DFT results

DFT-r2SCAN gives RhCoP(100) in P4/nmm (8.7-Å-thick slab) a calculated band gap of 0.00 eV.
DFT-r2SCAN predicts that MgHfPt2Sb2 in I-42d has an energy of formation of -0.98 eV/atom.
HISS+SOC predicts that chalcopyrite Ga0.5Al0.5As(110) (18.0-Å-thick slab) has a calculated smallest direct gap of 2.283 eV.
Experiment gives KTaO3 (perovskite, Pm-3m) an electron mass of 0.69 m_e. optB88-vdW predicts that KTaO3 in Amm2 has a mean electron mass of 0.40 m_e.
r2SCAN+rVV10 predicts that BaVF6 in R-3m (remark: doubtful) has a mean electron mass of 7.73 m_e.
rev-vdW-DF2 predicts that a neutral Se vacancy (next to 2 Cd, 1 Hg and 1 Zn) in CdHgZn2Se4 in Pm (32-atom cell, from the pure elements) (remark: doubtful: it includes the strain energy of another functional's geometry) has a defect formation energy of 1.00 eV.
DFT-HSE06 predicts that Zr5Ge4 in P6_3/mcm has a density of states within about 0.4 eV of the Fermi level of 0.393 states/eV per atom.
DFT-r2SCAN predicts that a Fe-for-Ge substitution in spinel Ni2GeO4 (sublattice concentration 1/4) has a net spin moment of the cell of 20 μB and a largest spin moment on one atom of 3.735 μB.